First-principles data

PBEsol on HSE06 geometries predicts that a substitutional P impurity at the O site in bixbyite In2O3 (Ia-3, No. 206) (charge +2, spin 1/2, about C1 symmetry, nucleus: In with 4 O at 2.07 to 2.17 Å and 1 P at 2.36 Å, 2.36 Å from the atom with the most spin) (remark: this charge is never the stable one) has a CQ(¹¹⁵In) of -162 MHz and a Voronoi spin population of the atom of 0.008 electrons.
HSE06 gives a Zn vacancy neighboring a substitutional W impurity at the In site in InGaZnO4 (P2/m, No. 10) (Ga and Zn ordered in rows, charge 0, spin 1/2, on the In site with 6 O at a mean 2.19 Å, about C1 symmetry, nucleus: In with 6 O at 2.15 to 2.23 Å, 3.34 Å from the atom with the most spin) (remark: sensitive to the k-mesh) a CQ(¹¹⁵In) of 210 MHz, a ηQ of 0.57, a Voronoi spin population of the atom of 0.016 electrons, an integrated s spin density inside the atomic PAW sphere of 0.014 electrons, a PAW-sphere p spin population of the atom of 0.004 electrons and an integrated d spin density inside the atomic PAW sphere of 0.001 electrons.